Crystal & Space group & Functional & Remark & Result \\
\hline
Pt$_{5}$Ge & #2 & r²SCAN & - & spectral reflectance R(λ) at 450 nm 56 %; spectral reflectance R(λ) at 550 nm 61 %; spectral reflectance R(λ) at 633 nm 65 %; spectral reflectance R(λ) at 650 nm 66 % \\
TlFeCl$_{5}$ & #2 & r2SCAN+U+rVV10 & - & VBM-referenced center of mass of the occupied Cl 3p partial DOS -1.57 eV \\
La$_{2}$BiAs$_{3}$ & #44 & r2SCAN+rVV10 shifted to the HSE06 gap & - & a-axis refractive index at 589 nm 3.77; refractive index for 589 nm light polarised parallel to the b-axis 4.87; refractive index at 589 nm for light polarized along c 5.15 \\
Ba$_{3}$Pd$_{6}$Sb$_{2}$As & #164 & r2SCAN+rVV10 & - & product of resistivity and electron mean free path along the least favourable axis 49.9 ×10⁻¹⁶ Ω m² \\
Ba$_{2}$Zn$_{2}$ClF$_{7}$ & #11 & HSE06 & - & calculated smallest direct band-gap energy E$_{g}$,dir 6.38 eV; calculated band gap in the presence of spin-orbit coupling 6.35 eV \\
Ni$_{2}$Zn & #10 & r²SCAN & - & plasma frequency 5.07 eV; √⟨v_F²⟩ 3.79 ×10⁵ m/s; λ × ρ$_{0}$ 8.82 ×10⁻¹⁶ Ω m²; lowest Drude plasma frequency 4.54 eV; largest principal plasma frequency 5.41 eV; ρλ product along the best axis 7.20 ×10⁻¹⁶ Ω m² \\
Hf2TiNi9 & P4/mmm & r²SCAN & - & Fermi-level density of states 0.16 per eV per atom \\
Sr$_{2}$CaNi$_{9}$ & #166 & r²SCAN & metallic, and in good metals electrons carry most of the heat & B/G 2.43; speed of sound (longitudinal) 4.79 km s⁻¹; transverse sound velocity 2.47 km s⁻¹; mean sound velocity v$_{m}$ 2.77 km s⁻¹; θ$_{Debye}$ 334 K; κ$_{min}$ 0.89 W m⁻¹ K⁻¹ \\